Simulation summary

## amorphous In-Ga oxide (In:Ga = 1:1), O atom (bonded to 1 In and 2 Ga; 2.62 Å from the defect) at interstitial H (charge -1; as a hydroxyl; nearest metals Ga at 2.5 Å, Ga at 2.5 Å, Ga at 2.5 Å, In at 2.5 Å and Ga at 3.1 Å)
r2SCAN results
remark: not checked against measurements; a learned potential made the glass; metals trap two of the electrons, and in HSE06 such forms are almost never as stable as charge +1; includes a lasting rearrangement of the glass; without the cell's charged background, about 0.2 eV higher per unit of positive charge; with the core hole its sign may differ
initial-state O 1s core-level binding energy shift relative to the O average in the defect-free film: -0.22 eV
initial-state ΔBE(O 1s) vs. the same atom without the defect: -0.25 eV

## bcc Mo bicrystal with an asymmetric Σ17 61.9° boundary, (1 -5 5)/(-7 -1 1), containing interstitial O, site ranked 7 of 60 from the most stable by a learned potential, 0.71 solute atoms per nm²
r2SCAN results
remark: not checked against measurements; the solute changed the boundary's structure
E_seg relative to the most stable site in bulk Mo (negative if bound): -2.25 eV

## C (P63/mmc), graphitic structure, in tension along [2-1-10], other stresses relaxed
r2SCAN+rVV10 results
transverse strain perpendicular to the loading direction and to [0001] at 25% tensile strain: -2.4 %
transverse strain perpendicular to the loading direction and to [0001] at 27.5% tensile strain: -2.4 %
transverse strain perpendicular to the loading direction and to [0001] at 30% tensile strain: -2.6 %
transverse strain perpendicular to the loading direction and to [0001] at 32.5% tensile strain: -2.6 %
transverse strain perpendicular to the loading direction and to [0001] at 35% tensile strain: -2.7 %
transverse strain perpendicular to the loading direction and to [0001] at 37.5% tensile strain: -2.8 %

## subsurface Cl_i in NiSi2(111) (Si termination), 2.0 Cl atoms/nm², most stable site up to 2.58 Å deep
r2SCAN+rVV10 on rescaled rev-vdW-DF2 geometries results
remark: the same calculation in rev-vdW-DF2 missed its lab check on pure metals; a host atom moved far off its site; metastable, as a structure with a displaced host atom lies over 1 eV lower
reaction energy for HCl(g) → Cl(absorbed) + ½ H2(g) (negative if exothermic): 5.25 eV
relative energy (on-surface chlorine taken as zero): 6.65 eV

## 4H-SiC (P63mc) with Sb on 6.25% of the C sites (3.0×10²¹ cm⁻³), periodic array of neutral dopants, site beside 4 Si (hexagonal), at the undoped r2SCAN lattice, site symmetry 3m, no spin-orbit coupling
TASK on r2SCAN geometries results
remark: not checked against measurements; another form is close in energy, and other methods may prefer it; the valence band edge is ill-defined
doping-induced energy shift of the lowest VBM sublevel, majority spin: -0.399 eV
spectral wt. (lowest VB-edge sublevel, maj. spin): 65 %
energy of the second-lowest majority-spin VBM-derived level relative to the undoped VBM: 1.895 eV
share of the valence-band-edge spectral weight in its second-lowest split component (majority spin): 24 %

## the gas-phase dissociation tBuCl → CH3CCl(CH2)CH3 + H, parent molecule: tert-butyl chloride
B2GP-PLYP-D3(BJ)//ωB97X-D3(BJ) results
remark: not checked against measurements
bond dissociation energy (BDE) at 0 K: 4.22 eV

## CHCHCHCHC adsorbed on Ru(10-15)
rev-vdW-DF2 results
d(C_ads–Ru_surf), shortest: 2.03 Å
d(H_ads–Ru_surf), shortest: 1.81 Å
d_max(C-C) within the adsorbate: 1.48 Å
maximum C–H bond distance in the adsorbate: 1.22 Å

## CH3Br on Si-terminated C54-TiSi2(111)
detailed balance with unit sticking on r2SCAN+rVV10//rev-vdW-DF2 results
remark: the same calculation in rev-vdW-DF2 missed its lab check on binding energies
log10 of the thermal desorption rate constant k_des in s⁻¹ at 200 °C: 11.2
log10 of the thermal desorption rate constant k_des in s⁻¹ at 300 °C: 11.8
log10 of the thermal desorption rate constant k_des in s⁻¹ at 400 °C: 12.2

## monoclinic (P21/c) Hf0.5Zr0.5O2 with Sc on 12.5% of the cation sites and Nb on 12.5% of the cation sites, stress-free, one quasi-random Hf12Zr12Sc4Nb4O64 cell
r2SCAN+rVV10 results
remark: not checked against measurements
bulk modulus (Voigt–Reuss–Hill average): 173 GPa
Hill-averaged shear modulus: 95 GPa

## m-ZrO2 (011) slab in vacuum (P21/c, 8 cation layers), with 3 NH3 taken up on each face per 38 Å² cell
one-shot HSE06 on r2SCAN+rVV10 orbitals and geometries results
remark: not checked against measurements; sensitive to the arrangement of H
ΔIP vs. bare film (bulk VBM reference, mean of both surfaces): -1.86 eV

## slab model of the tetragonal HfO2 (101) surface (P42/nmc, free-standing, 2 cation layers), indexed on a 3.6 × 3.6 × 5.2 Å cell, with 4 H2O taken up on each face per 45 Å² cell
r2SCAN+rVV10 results
remark: not checked against measurements; it may have no barrier to the lower form; only metastable
cation Bader charge averaged over cation layer 1 on both sides (layer 1 = outermost): 2.67 e

## O2 on Al-terminated gamma-TiAl(110)
optB88-vdW//rev-vdW-DF2 results
remark: the same calculation in rev-vdW-DF2 missed its lab check; a stray imaginary mode, so a lower structure may lie near; some starts fell apart, so it may be short-lived
E_ads (negative if bound): -2.17 eV
formation energy (reference species: H2O(g), H2(g)): 2.60 eV

## Sc5Si3 (P63/mcm), r2SCAN structure
LAK + Boltzmann transport with a constant mean free path results
remark: not checked against measurements
transverse orbital magnetoresistance ratio averaged over three axes for field times mean free path of 100 T nm: 2.6 %
transverse orbital magnetoresistance ratio averaged over three axes for field times mean free path of 1000 T nm: 47 %
orbital Δρ∥/ρ0 averaged over three axes at Bℓ = 100 T·nm: 1.0 %
orbital Δρ∥/ρ0 averaged over three axes at Bℓ = 1000 T·nm: 14 %

## methylated amorphous SiO2 (a model of SiOCH), with 2.8 Si-CH3 and 1.4 OH per nm², carrying the product of O-H* + Ru(EtCp)(dmpd) → O-Ru(EtCp)* + Hdmpd, reaction Ru(EtCp)* + H2 → RuH* + EtCpH, 1.45 nm² cell, gas at 10 Pa
transition-state theory on rev-vdW-DF2//r2SCAN+rVV10 results
remark: not checked against measurements; from a constrained structure, not a true saddle; one patch of a glass that a learned potential made; the precursor's own reaction is doubtful; the slab may have a lower form; with estimated vibrations
common logarithm of the forward reaction rate coefficient (per second, from the adsorbed state) at 250 °C: 6.1

## non-crystalline In–Ga–Zn oxide with [In]:[Ga]:[Zn] = 1:2:1, Zn atom (neighbours O at 1.94, 2.01, 2.05 and 2.19 Å; H at 1.78 Å; nearest metal Ga at 2.90 Å; 1.78 Å from the defect) at interstitial H (charge 0; as H on metal; nearest metals Zn at 1.8 Å, Ga at 2.2 Å, In at 3.2 Å, In at 3.3 Å and Ga at 3.3 Å)
LAK on r2SCAN geometries results
remark: a learned potential made the glass; the structure isn't a minimum in HSE06; this form is never the stable one in HSE06
l = 0 component of the spin population in the atom's PAW augmentation sphere: -0.012 electrons
np↑ − np↓ within the atomic PAW sphere: 0.003 electrons
local d spin magnetization in the PAW sphere: 0.057 electrons

## HCHO adsorbed on Si(100)-(2×1), with one Cl on each dimer atom, coverage 0.85 per nm², intact
HSE06-D3//r2SCAN+rVV10 results
remark: not checked against measurements; at best metastable, as a reacted form is lower in r2SCAN+rVV10
adsorption energy E_ads (negative = exothermic): -0.17 eV

## an adlayer of CH3CH(CH2)CH3 on Al/Co-terminated CoAl(110), 0.91 nm² cell
rev-vdW-DF2 results
work function Φ at 4.4 nm⁻²: 3.54 eV
Δq_Bader per adsorbate (mean, negative for electron gain) at 4.4 nm⁻²: -0.67 e
work function Φ at 5.5 nm⁻²: 3.66 eV
Δq_Bader per adsorbate (mean, negative for electron gain) at 5.5 nm⁻²: -0.50 e

## 4H-SiC (P63mc), Ir on Si's site, 4H polytype, hexagonal (h) Si site, charge +1, no free-carrier scattering, 1e20 defects/cm³, averaged over directions
r2SCAN + T-matrix and Boltzmann transport results
remark: this method missed its lab check on dopants that give free carriers; the defect's scattering is probably a little low
lattice thermal conductivity (T = 300 K, boundary mean free path Λb = 20 nm): 25.7 W m-1 K-1
lattice thermal conductivity (T = 300 K, boundary mean free path Λb = 100 nm): 55.2 W m-1 K-1
lattice thermal conductivity (T = 300 K, boundary mean free path Λb = 1000 nm): 85.8 W m-1 K-1

## gas-phase dissociation Si(CH2Ph)Cl3⁺ → SiCl3 + CH2Ph⁺
ωB97M-V//ωB97X-D3(BJ) results
remark: not checked against measurements
dissociation energy D_0: 2.10 eV

## AlN(0001) with NH3 on one quarter of the topmost Al atoms and NH2 on all the others, band of the torsion of NH3 bonded to Al (mixed with the motion of the slab's own bonds; one mode per cell), 1.0 nm² cell
rev-vdW-DF2 results
remark: not checked against measurements; the slab has an unscreened polarization field
out-of-plane IR intensity per cell: 14 km/mol

## decomposition of adsorbed CH3C to adsorbed CH3 and adsorbed atomic carbon on Al/Ir-terminated IrAl(110)
RPBE//rev-vdW-DF2 results
Ea from the adsorbed reactant: 2.11 eV

## O vacancy with added 2 H near the interface of orthorhombic Hf0.5Zr0.5O2(100) on amorphous SiO2, 0.3 Å into the orthorhombic Hf0.5Zr0.5O2 from interface 1
HSE06 results
remark: one site in one model; includes a wider rearrangement of the stack; not checked against measurements
Eb relative to 2 free H atoms (positive if bound), at fixed charge q = +1: 4.78 eV

## aqueous conversion of [Zn(C3H5NO2S)(H2O)2] (trigonal bipyramidal, singlet, ligand bound by 1 amine N, 1 carboxyl O and 1 thiol S) to [Zn(C3H5NO2S)(H2O)3] (trigonal bipyramidal, singlet, ligand bound by 1 amine N and 1 thiol S), balanced by liquid water; ligand, in any protonation state: L-cysteinate
ωB97M-V/SMD//B3LYP-D4 with 12 explicit outer waters and a learned potential's vibrations results
remark: not checked against measurements; unsure by about 10 kJ/mol
standard Gibbs free energy change at 25 °C: 7.0 kJ/mol

## clean TiN(100) vs. a-SiO2 with 4.1 OH/nm², initial uptake of WCl5 after the inhibitor butanethiol (100 Pa; a full layer wherever it stays), precursor at 10 Pa
transition-state theory on r2SCAN+rVV10 (no better than guessing on published processes) results
remark: this method missed its lab check on sticking probabilities; first steps on ideal surfaces, not a film's selectivity; one patch of a glass that a learned potential made; the limits are for a further step that takes 1 s or no time; the slab has a lower form; this approach missed its lab check on selectivity; uptake on TiN(100) is rough
log₁₀ of uptake rate on TiN(100) over SiO2 (lower limit, 250 °C): -27.2
log₁₀ of uptake rate on TiN(100) over SiO2 (lower limit, 400 °C): -24.8
log₁₀ of uptake rate on TiN(100) over SiO2 (lower limit, 550 °C): -23.0
log10(r_TiN(100)/r_SiO2) upper bound (250 °C): -25.1
log10(r_TiN(100)/r_SiO2) upper bound (400 °C): -20.1
log10(r_TiN(100)/r_SiO2) upper bound (550 °C): -16.6